- thermal ALD of Mo on Mo(110) using Cp2MoH2 followed by CH₃CH₂OH, doses: 10 Pa for 2 s then 100 Pa for 10 s, with 5 s purges: a mean-field microkinetic model on rev-vdW-DF2 (worse than guessing on published processes) (remark: this model missed its lab check; the model has no sink for the precursor's carbon, so any that stays limits growth; no growth of Mo, with solid C favoured; that may be false, as this functional puts deposition too far uphill; not yet steady) net Mo growth per cycle (100 °C) 0.00 atoms/nm²